Computed values

1. Al2O3(0001) (α phase, clean surface), ordered monolayer of the carboxylic acid C12H24O2 (R-COOH → RCOO* + H*, R = undecyl, H* on a surface anion), areal density 2.56 nm⁻², 1-molecule supercell: optB88-vdW on rev-vdW-DF2 geometries (remark: this kind of calculation missed its lab check; such changes were mostly too negative) work function change upon coating (vacuum level shift, no band bending) -0.90 eV
2. clean rutile TiO2 (110) surface, ordered monolayer of the carboxylic acid C11H5F17O2 (R-COOH → RCOO* + H*, R = 1H,1H,2H,2H-perfluorodecyl, H* on a surface anion), areal density 3.49 nm⁻², 2-molecule supercell: r²SCAN+rVV10 on rev-vdW-DF2 geometries (remark: this kind of calculation missed its lab check; sensitive to the slab's thickness; such changes were mostly too negative; protons moved, so the layer isn't quite the equation's product) work function change upon coating (vacuum level shift, no band bending) 0.17 eV
3. (111) face of bare iridium, ordered monolayer of the carboxylic acid C7H5F9O2 (R-COOH → RCOO* + ½ H2, R = 1H,1H,2H,2H-perfluorohexyl), areal density 2.62 nm⁻², 1-molecule supercell: rev-vdW-DF2 (remark: this kind of calculation missed its lab check; such changes were mostly too negative) ΔΦ -1.22 eV
4. bare Ag(111), ordered monolayer of the sulfonic acid C8H18O3S (R-SO3H → RSO3* + ½ H2, R = octyl), 3.47 molecules per nm², 1 per cell: rev-vdW-DF2 (remark: this kind of calculation missed its lab check; such changes were mostly too negative) ΔΦ -0.83 eV
5. unfunctionalized GaN(10-10), ordered monolayer of the carboxylic acid C8H8O2 (R-COOH → RCOO* + H*, R = benzyl, H* on a surface anion), areal density 2.43 nm⁻², 2-molecule supercell: BEEF-vdW on rev-vdW-DF2 geometries (remark: this kind of calculation missed its lab check; such changes were mostly too negative) work function change upon coating (vacuum level shift, no band bending) -1.17 eV
6. unfunctionalized RuO2(110), ordered monolayer of the thiol C6H6S (R-SH → RS* + H*, R = phenyl, H* on a surface anion), areal density 2.55 nm⁻², 1-molecule supercell: optB88-vdW on rev-vdW-DF2 geometries (remark: this kind of calculation missed its lab check; r2SCAN+rVV10's magnetism here may be an artefact; such changes were mostly too negative; noisy by about 0.05 eV; without spin, though the layer may be magnetic) ΔΦ -1.19 eV
7. bare tetragonal SrTiO3(001), SrO-ended, ordered monolayer of the amine C10H6F17N (R-NH2 → RNH2*, R = 1H,1H,2H,2H-perfluorodecyl), areal density 2.2 nm⁻², 2-molecule supercell: r²SCAN+rVV10 on rev-vdW-DF2 geometries (remark: this kind of calculation missed its lab check; such changes were mostly too negative) work function change upon coating (vacuum level shift, no band bending) -0.20 eV
8. bare Mo(110), ordered monolayer of the sulfonic acid C6H6O3S (R-SO3H → RSO3* + ½ H2, R = phenyl), 3.58 molecules per nm², 1 per cell: optB88-vdW on rev-vdW-DF2 geometries (remark: this kind of calculation missed its lab check; such changes were mostly too negative; noisy by about 0.05 eV) ΔΦ -2.72 eV
9. (111) face of bare nickel, ordered monolayer of the sulfonic acid C4H10O3S (R-SO3H → RSO3* + ½ H2, R = butyl), areal density 4.81 nm⁻², 1-molecule supercell: optB88-vdW on rev-vdW-DF2 geometries (remark: this kind of calculation missed its lab check; such changes were mostly too negative; noisy by about 0.05 eV) ΔΦ -0.61 eV
10. unpassivated (10-10) face of wurtzite ZnO, ordered monolayer of the phosphonic acid C11H23O3P (R-PO(OH)2 → RPO3H* + H*, R = undec-10-enyl, H* on a surface anion), areal density 2.98 nm⁻², 1-molecule supercell: optB88-vdW on rev-vdW-DF2 geometries (remark: this kind of calculation missed its lab check; such changes were mostly too negative) work function change upon coating (vacuum level shift, no band bending) -0.45 eV
11. Si(111), with one OH on each top Si atom, ordered monolayer of the silanetriol C12H28O3Si (O-H* + R-Si(OH)3 → O-Si(OH)2R* + H2O, R = dodecyl), 3.13 molecules per nm², 2 per cell: rev-vdW-DF2 (remark: this kind of calculation missed its lab check; such changes were mostly too negative; the silanes aren't cross-linked) work function change upon coating (vacuum level shift, no band bending) 0.41 eV
12. bare Pt(111), ordered monolayer of the carboxylic acid C12H24O3 (R-COOH → RCOO* + ½ H2, R = 11-hydroxyundecyl), 4.28 molecules per nm², 2 per cell: r²SCAN+rVV10 on rev-vdW-DF2 geometries (remark: this kind of calculation missed its lab check; such changes were mostly too negative) ΔΦ -2.45 eV
13. (0001) face of bare cobalt, ordered monolayer of the carboxylic acid C12H25NO2 (R-COOH → RCOO* + ½ H2, R = 11-aminoundecyl), areal density 3.81 nm⁻², 1-molecule supercell: rev-vdW-DF2 (remark: this kind of calculation missed its lab check; such changes were mostly too negative) ΔΦ -1.94 eV
14. clean β-Ga2O3(010), ordered monolayer of the carboxylic acid C5H10O2 (R-COOH → RCOO* + H*, R = butyl, H* on a surface anion), areal density 2.91 nm⁻², 2-molecule supercell: optB88-vdW on rev-vdW-DF2 geometries (remark: this kind of calculation missed its lab check; such changes were mostly too negative) work function change upon coating (vacuum level shift, no band bending) -1.69 eV
15. diamond(111) fully terminated by H, one H per top-layer C atom, ordered monolayer of the alkyne C20H38 (C-H* + R-C≡CH → C-CH=CHR*, R = octadecyl), areal density 3.65 nm⁻², 1-molecule supercell: BEEF-vdW on rev-vdW-DF2 geometries (remark: this kind of calculation missed its lab check; such changes were mostly too negative) work function change upon coating (vacuum level shift, no band bending) -0.45 eV
16. (111) face of bare aluminum, ordered monolayer of the phosphonic acid C6H2F5O3P (R-PO(OH)2 → RPO3H* + ½ H2, R = pentafluorophenyl), areal density 2.9 nm⁻², 1-molecule supercell: rev-vdW-DF2 (remark: this kind of calculation missed its lab check; such changes were mostly too negative; a thicker slab binds a little more weakly) ΔΦ -0.34 eV
17. (10-10) face of bare ruthenium, ordered monolayer of the amine C12H27N (R-NH2 → RNH2*, R = dodecyl), areal density 4.36 nm⁻², 1-molecule supercell: r²SCAN+rVV10 on rev-vdW-DF2 geometries (remark: this kind of calculation missed its lab check; such changes were mostly too negative) ΔΦ -2.91 eV
18. (110) face of bare tantalum, ordered monolayer of the phosphonic acid C10H6F17O3P (R-PO(OH)2 → RPO3* + H2, R = 1H,1H,2H,2H-perfluorodecyl), areal density 3.26 nm⁻², 1-molecule supercell: BEEF-vdW on rev-vdW-DF2 geometries (remark: this kind of calculation missed its lab check; such changes were mostly too negative) ΔΦ -0.76 eV
19. unfunctionalized MgO(100), ordered monolayer of C6H6O (R-OH → RO* + H*, R = phenyl, H* on a surface anion), areal density 3.79 nm⁻², 2-molecule supercell: BEEF-vdW on rev-vdW-DF2 geometries (remark: this kind of calculation missed its lab check; such changes were mostly too negative; protons moved, so the layer isn't quite the equation's product) work function change upon coating (vacuum level shift, no band bending) 0.77 eV
20. bare hex-La2O3(0001), ordered monolayer of the thiol C12H26S (R-SH → RS* + H*, R = dodecyl, H* on a surface anion), areal density 4.99 nm⁻², 2-molecule supercell: optB88-vdW on rev-vdW-DF2 geometries (remark: this kind of calculation missed its lab check; such changes were mostly too negative; includes a rearrangement of the surface) work function change upon coating (vacuum level shift, no band bending) -0.22 eV
21. clean monoclinic ZrO2(001), ordered monolayer of the sulfonic acid C4H10O3S (R-SO3H → RSO3* + H*, R = butyl, H* on a surface anion), areal density 3.73 nm⁻², 1-molecule supercell: rev-vdW-DF2 (remark: this kind of calculation missed its lab check; such changes were mostly too negative; the surface may rebuild to a lower form) work function change upon coating (vacuum level shift, no band bending) -0.88 eV
22. unfunctionalized TiC(100), ordered monolayer of the thiol C4H10S (R-SH → RS* + ½ H2, R = butyl), areal density 4.29 nm⁻², 2-molecule supercell: r²SCAN+rVV10 on rev-vdW-DF2 geometries (remark: this kind of calculation missed its lab check; such changes were mostly too negative) ΔΦ -2.10 eV
23. unfunctionalized TiN(100), ordered monolayer of the thiol C6H5F9S (R-SH → RS* + ½ H2, R = 1H,1H,2H,2H-perfluorohexyl), areal density 3.74 nm⁻², 2-molecule supercell: BEEF-vdW on rev-vdW-DF2 geometries (remark: this kind of calculation missed its lab check; such changes were mostly too negative) ΔΦ 2.67 eV
24. 4H-SiC (0001) bearing a single OH on each uppermost Si atom, ordered monolayer of the aminosilane C10H12F5NSi (O-H* + R-SiMe2(NMe2) → O-SiMe2R* + HNMe2, R = pentafluorophenyl), areal density 2.04 nm⁻², 1-molecule supercell: BEEF-vdW on rev-vdW-DF2 geometries (remark: this kind of calculation missed its lab check; on the hexagonally stacked one of this polytype's two terraces; such changes were mostly too negative; the uncoated slab has two close forms, which differ in work function) work function change upon coating (vacuum level shift, no band bending) 0.76 eV
25. bare AlN(10-10), ordered monolayer of the carboxylic acid C12H22O2 (R-COOH → RCOO* + H*, R = undec-10-enyl, H* on a surface anion), 4.32 molecules per nm², 2 per cell: optB88-vdW on rev-vdW-DF2 geometries (remark: this kind of calculation missed its lab check; such changes were mostly too negative) work function change upon coating (vacuum level shift, no band bending) -0.72 eV
26. (111) face of bare rhodium, ordered monolayer of the thiol C12H10S (R-SH → RS* + ½ H2, R = biphenyl-4-yl), areal density 4.02 nm⁻², 2-molecule supercell: BEEF-vdW on rev-vdW-DF2 geometries (remark: this kind of calculation missed its lab check; such changes were mostly too negative) ΔΦ -1.61 eV
27. bare rutile SnO2(110), ordered monolayer of the phosphonic acid C4H11O3P (R-PO(OH)2 → RPO3H* + H*, R = butyl, H* on a surface anion), 2.33 molecules per nm², 1 per cell: rev-vdW-DF2 (remark: this kind of calculation missed its lab check; sensitive to the slab's thickness; such changes were mostly too negative; protons moved, so the layer isn't quite the equation's product) work function change upon coating (vacuum level shift, no band bending) -1.22 eV
28. (111) face of bare gold, ordered monolayer of the alkyne C12H5F17 (R-C≡CH → RCC* + ½ H2, R = 1H,1H,2H,2H-perfluorodecyl), areal density 3.43 nm⁻², 1-molecule supercell: BEEF-vdW on rev-vdW-DF2 geometries (remark: this kind of calculation missed its lab check; such changes were mostly too negative; without the herringbone reconstruction) ΔΦ -0.22 eV
29. unfunctionalized ZrN(100), ordered monolayer of the thiol C8H18S (R-SH → RS* + ½ H2, R = octyl), areal density 3.82 nm⁻², 2-molecule supercell: rev-vdW-DF2 (remark: this kind of calculation missed its lab check; such changes were mostly too negative) ΔΦ 0.93 eV
30. unfunctionalized NiAl(110), ordered monolayer of the phosphonic acid C10H6F17O3P (R-PO(OH)2 → RPO3* + H2, R = 1H,1H,2H,2H-perfluorodecyl), areal density 2.47 nm⁻², 2-molecule supercell: rev-vdW-DF2 (remark: this kind of calculation missed its lab check; such changes were mostly too negative) ΔΦ -0.19 eV
31. hydroxylated α-quartz SiO2(0001) (9.7 geminal silanols/nm²), ordered monolayer of the aminosilane C15H36N2Si (O-H* + R-SiMe2(NMe2) → O-SiMe2R* + HNMe2, R = 11-aminoundecyl), areal density 2.44 nm⁻², 2-molecule supercell: optB88-vdW on rev-vdW-DF2 geometries (remark: this kind of calculation missed its lab check; such changes were mostly too negative) work function change upon coating (vacuum level shift, no band bending) -0.62 eV
32. (0001) face of bare rhenium, ordered monolayer of the carboxylic acid C7H6O2 (R-COOH → RCOO* + ½ H2, R = phenyl), areal density 5.08 nm⁻², 2-molecule supercell: BEEF-vdW on rev-vdW-DF2 geometries (remark: this kind of calculation missed its lab check; such changes were mostly too negative) ΔΦ -1.83 eV